HSE06 hybrid DFT predicts that CsLiF2 [Fd-3m] has a magnetic moment of 0.0 μ_B/atom.